Computed values

Ru(0001)–amorphous SiO2–Ru(0001) junction with O added at an areal density of 1.1 nm⁻², O atom (bonded to 1 Nb at 1.80 Å and 1 Ru at 2.05 Å with an angle of 98°; bonded to the added Nb; 2.1 Å into the amorphous SiO2 from the electrode's outer plane) at Nb on Si's site (2.5 Å into the amorphous SiO2 from the electrode's outer plane) in a stack by PBEsol ΔSCF on r²SCAN geometries (remark: atoms' shifts narrowly missed their lab check; one small model of the interface) → O 1s binding energy shift with respect to the same atom without the defect 0.45 eV, O 1s binding-energy shift excluding final-state screening, vs. the same atom with no defect 0.91 eV, core-hole screening contribution to the O 1s shift with respect to the same atom in the absence of the defect -0.46 eV
anatase TiO2 (space group I4_1/amd, #141), point defect Ni_Ti, net spin 1 μB at charge -1 and 2 μB at charge -2 by r²SCAN + one-dimensional multiphonon theory with HSE06 coupling (remark: the carrier changes its orbital on the way; the host also self-traps holes; from an extrapolated curve; other routes probably dominate; such values missed their lab check badly, and real capture can be far faster) → hole capture cross-section σp at 300 K via direct multiphonon emission, defect charge q = -2 before capture 3.3e-17 cm²
initially clean amorphous InGaZnO4 after adsorption of 3.4 HF/nm², removal of one surface atom as GaF3(g), 1.16 nm² cell by RPBE//r²SCAN+rVV10 (remark: not checked against measurements; a rebuilt layer, which a real surface needn't reach; an upper bound; one patch of a glass that a learned potential made) → ΔE_removal at the most favorable site found, with any ligands drawn from the surface 4.38 eV
a-InGaZnO (In:Ga:Zn = 1:2:1), O atom (neighbours Ga at 1.89 Å (which has 4 O), Ga at 1.94 Å (5 O), Ga at 1.95 Å (4 O); 3.29 Å from the defect) at an O vacancy (charge +2; the missing O was bonded to 1 In and 2 Ga; nearest metals Ga at 2.1 Å, Ga at 2.3 Å, In at 3.2 Å, In at 3.4 Å and Ga at 3.5 Å), 1 eV broadening, energy scale calibrated to ZnO's measured peak by LAK with a full core hole on r²SCAN geometries (remark: not checked against measurements; a learned potential made the glass; the structure isn't a minimum in HSE06; includes a lasting rearrangement of the glass) → absorption cross-section at the only O K-edge peak 1.36 Mb
aqueous conversion of [Sn(SO4)(OH)(H2O)2]⁻ (distorted seesaw, singlet, ligand bound by 1 sulfuryl O) to [Sn(SO4)(OH)(H2O)]⁻ (trigonal pyramidal, singlet, ligand bound by 1 sulfuryl O), balanced by liquid water; ligand, in any protonation state: sulfate by ωB97M-V/SMD//B3LYP-D4 with no outer waters (remark: not checked against measurements) → standard ΔG at 25 °C -8.8 kJ mol⁻¹
alpha-Al2O3, point defect Ge_Al, net spin 0 μB at charge -1 and 1 μB at charge -2 by DD-r²SCAN (remark: one charge is never the lowest (negative U)) → configuration coordinate displacement ΔQ for the -1/-2 transition 4.49 amu^½ Å, maximum atomic displacement between charge states -1 and -2 0.48 Å
non-crystalline Ga-Zn oxide of metal composition Ga:Zn = 2:1, Zn atom (bonded to 4 O at 1.84 to 2.09 Å), defect-free, quenched sample 6 by HSE06 on r²SCAN geometries (remark: such values missed their lab check; a learned potential made the glass; the sign means little, as η is near 1) → nuclear quadrupole coupling constant C_Q of ⁶⁷Zn 29.2 MHz
cyclo[C(CH2CH3)(SiI3)CHCHCHCH] adsorbed on Ni/Si-terminated NiSi(010) (axes b < a < c) by RPBE//rev-vdW-DF2 (remark: the same calculation in rev-vdW-DF2 missed its lab check; may include a sideways shift of the top layer, which this method favours) → Ead (negative = bound) -0.37 eV, formation energy ΔEf with respect to gaseous CH4, SiH4, HI and H2 6.19 eV